Simulation summary

Crystal, Space group, Case, Method, Result
GeS2 (germanium disulphide), Pa-3, -, PBEsol, N(E) within ~0.4 eV of E_F 0.411 states/eV per atom
CuNi4FeS8, F-43m, "+2% strain along the [111] axis, no transverse cell relaxation", PBEsol, N(E) within ~0.4 eV of E_F 0.602 states/eV per atom; energy difference ΔE with respect to the unstrained lattice 3.258 meV/atom; applied uniaxial stress (σ > 0 for tension) 3.610 GPa
Ca2ZnGe, Fmmm, -, PBE, N(E) within ~0.4 eV of E_F 0.445 states/eV per atom
Pd2TeSeS2, P21, at p = 8 GPa, LDA, N(E) within ~0.4 eV of E_F 0.549 states/eV per atom